Simulation summary

BaCdOS [P63mc]
functional: PBEsol+U
electron band mass: 0.24 m₀

Pd7Sn [#225]
functional: LDA
electronic density of states near the Fermi level (within about 0.2 eV): 1.178 states/eV per atom

ordered W0.5Mo0.5S1.5Se0.5 [#156], under uniaxial strain of +1.2% in the [0001] direction
functional: rev-vdW-DF2
softest optical mode frequency at q = 0 (negative if unstable): 25.59 cm⁻¹

V2Ru3Zn [P4/mmm], -2.4% uniaxial strain along [001], other dimensions held
functional: PET-OMAD-S (machine-learned potential)
remark: without LO-TO splitting
highest Γ-point phonon frequency: 328 cm⁻¹

TePBr [P3m1]
functional: PET-OMat-S+D3(BJ) (machine-learned potential)
formation enthalpy: -0.19 eV/atom

Ti4Cr [I4/m], +1.5% biaxial strain in the (001) plane
functional: BLYP
atomic volume: 16.8 A^3/atom

CdPb3SSe2Te [#8]
functional: LAK
theoretical band gap: 1.50 eV

YHf2B6 [P6/mmm]
functional: PET-OMat-S (machine-learned potential)
c44: 228.8 GPa
Poisson's ratio (Voigt–Reuss–Hill average): 0.111
polycrystalline longitudinal elastic wave velocity vl: 7.482 km/s
transverse wave speed cT in a polycrystalline solid: 4.948 km/s
elastic Debye temperature θD: 734.0 K

copper metasilicate (CuSiO3) [#51], -1% biaxial strain parallel to (001)
functional: rVV10
remark: not the ground state
softest optical mode frequency at q = 0 (negative if unstable): 49.95 cm⁻¹

3R-tungsten disulfide [#160], shear strain of +2.25% between the [11-20] and [0001] directions
functional: DD-RSH-CAM
theoretical band gap: 1.78 eV
lab value: unstrained WS2 (3R, R3m): optical gap = 2.07 eV

Mn3Nb2Sn [#166]
functional: MACE-MPA-0 (machine-learned potential)
atomic volume: 15.3 A^3/atom

Fe2P2Y [#139]
functional: r²SCAN
mass per unit volume: 6.353 g/cm^3
avg. NN distance rNN: 2.347 Å
lattice parameter a: 3.796 Å
lattice constant c: 9.525 Å
average nearest-neighbor distance at the 4-coordinate Fe site: 2.189 Å